crystal, case, method, remark, activation energy E_a (reference: reactants adsorbed separately) [eV]
reaction Ru(Me-amd)* + O* → Ru(CH3NC(CH3)NCH2)* + OH* on Ru(10-15), "Me-amd: N,N'-dimethylacetamidinate", r2SCAN+rVV10//rev-vdW-DF2, the same calculation in rev-vdW-DF2 missed its lab check, 1.64
step in which adsorbed MoHF5 and adsorbed H react to give adsorbed MoF5 and adsorbed H2 on Mo(110), -, r2SCAN+rVV10//rev-vdW-DF2, "the same calculation in rev-vdW-DF2 missed its lab check; only an estimate, as no saddle converged", 1.34